Compound & Symmetry & Theory & Remark & Mixing energy relative to SrZnBiF and SrZnAsF in the P4/nmm structure [meV atom⁻¹] \\
\hline
Sr2Zn2BiAsF2 & Imma & GGA-PBEsol & doubtful: the cell and its end members may not have kept one structure & 17.74 \\